BiLuBa2O6 (C2/m, No. 12)
functional: SCAN
energy relative to the R-3 phase: -0.08 meV per atom

RbGeCl3 (Pmn21)
functional: MS2
remark: doubtful: it includes the strain energy of another functional's geometry
energy relative to the R-3 phase: 34.98 meV per atom